Computed values

1. a Si dangling bond (backed by two Si and one Ge) with added F near the interface of HfO2/SiO2 on Si0.75Ge0.25(001) strained to Si, 0.5 Å into the Si0.75Ge0.25 from interface 1, the upper (001) face of Si0.75Ge0.25 against SiO2: HSE06 (remark: one site in one model; shallow levels aren't counted; a lower structure may be missing) stable charge across the gap of Si0.75Ge0.25 0.00 e
2. O vacancy near the SiO2/Si0.75Ge0.25(110) interface, Si0.75Ge0.25 coherently strained to Si, 0.6 Å into the amorphous SiO2 from interface 2, at a site bonded to 2 Si: TASK (remark: one site in one model; shallow levels aren't counted) stable charge across the gap of Si0.75Ge0.25 0.00 e